VGaC2 (#156) by DFT-LDA => mean electron effective mass 8.07 m_e
Tl6SiGeF14 (#65) by DFT (PBEsol) => mean electron effective mass 0.48 m_e
MnBiS3 (#12), +2.25% biaxial strain in (010), no Poisson relaxation by rev-vdW-DF2 => mean electron effective mass 0.63 m_e
Li5NaAs2 (#156) by DFT (PBEsol) => mean electron effective mass 0.33 m_e
Mn2SiMoO7 (#8) by PBEsol+U => mean electron effective mass 2.16 m_e
AsPN2F4 (#8) by PBE+D3(BJ) => mean electron effective mass 0.94 m_e
MoZrLi2O6 (#146) by SCAN (remark: doubtful) => mean electron effective mass 1.63 m_e
InSc2YN4 (#67) by DFT (PBE) => mean electron effective mass 0.28 m_e
CaCdC2O6 (R-3) by WC => mean electron effective mass 0.83 m_e
Ti2CaPbO6 (#121) by DFT (r2SCAN) (remark: doubtful) => mean electron effective mass 0.89 m_e
ZnCdMg2O4 (#6) by DFT (PBE) => mean electron effective mass 0.25 m_e
HgBa2O3 (#15) by revPBE+D3(BJ) => mean electron effective mass 0.52 m_e